An In atom (bonded to 5 O at 2.07 to 2.21 Å) in amorphous InGaZnO4 (cooled at 270 K/ps) (defect-free, quenched sample 7) was studied in r2SCAN meta-GGA (remark: such values missed their lab check, which had only other elements; a learned potential made the glass), where its ¹¹⁵In quadrupolar coupling constant C_Q equals 131 MHz and its EFG tensor asymmetry equals 0.36.